First-principles data

formula, symmetry, theory, computed energy band gap [eV]
Tl2HgSiS4, I-42m, G0W0 with spin-orbit coupling, 1.98
Mg4Zn2As2Te3, I-4m2, G0W0 with spin-orbit coupling, 1.26
Ta4NbRe5, R-3m, DFT (r2SCAN), 0.00
Pt2ZnAl2Si (platinum zinc aluminum silicide), "I-42d, no. 122", DFT (r2SCAN), 0.00